MnAl6Si2 in P-62m, #189
functional: DFT (PBEsol)
formation energy per atom: -0.1 eV atom⁻¹